Simulation summary

Compound, Theory, Remark, Barrier to pass through the sheet from its deepest site [eV]
single Hf atom on free-standing ML 1H-WSe₂ with a pair of nearest-neighbour vacant Se columns, RPBE on r2SCAN+rVV10 geometries, "not checked against measurements; leaving the opening costs more; at its deepest site the atom has taken the place of one W, which it pushed off", 1.56
one Ta atom on unsupported 1H-MoS₂ monolayer with three S columns removed around a single ring, HSE06+rVV10 on r2SCAN+rVV10 geometries, "not checked against measurements; leaving the opening costs more; at its deepest site the atom has taken the place of one Mo, which it pushed off", 2.34
single Re atom on suspended single-layer 1H-NbS₂ with one V_S in the top face, r2SCAN+rVV10 on rev-vdW-DF2 geometries, "not checked against measurements; noisy, as this method makes the sheet falsely magnetic", 1.88
one Nb atom on a free-standing 1H-MoTe₂ sheet with an isolated Mo vacancy, r2SCAN+rVV10, not checked against measurements; leaving the opening costs more, 7.16
one scandium atom on free-standing monolayer 1H-MoTe₂ with oxygen in place of one tellurium of the upper face, RPBE on r2SCAN+rVV10 geometries, "not checked against measurements; the highest hop lies on one face, not in the crossing; at its deepest site the atom has taken the place of one Mo, which it pushed off", 2.83
single Y adatom on freestanding 1H-MoS₂ monolayer with a vertical O_S + O_S substitutional pair, r2SCAN+rVV10, not checked against measurements, 4.23
"one rhenium atom on an unsupported, defect-free monolayer of 1T-SnS₂", HSE06+rVV10 on r2SCAN+rVV10 geometries, not checked against measurements; a lower state that displaces an atom of the sheet isn't counted, 1.70
"1T-TiS₂ monolayer, free-standing, with one top-side S point vacancy and one Re atom", rev-vdW-DF2 on r2SCAN+rVV10 geometries, not checked against measurements, 1.55
one In atom on free-standing pristine monolayer 1H-WSe2, r2SCAN+rVV10, not checked against measurements, 5.46